| Compound | Symmetry | System | Method | Result |
|---|---|---|---|---|
| orthorhombic Li7O3 | Pmmn, No. 59 | - | r2SCAN | calculated density 1.69 g/cm^3; E_hull (compound itself excluded from the hull) 12 meV per atom; cohesive energy of the solid 3.73 eV per atom; total density of states (TDOS) at E_F 0.05 per eV per atom |
| LaSi2N3 | Pnma | no spin | r2SCAN | calculated density 4.72 g/cm^3; cohesive energy of the solid 5.96 eV per atom |